First-principles data

Task: estimate the BEEF-vdW result for Sc4SSeTe4 (Pm) (remark: doubtful).
Answer: mean electron effective mass 0.71 m_e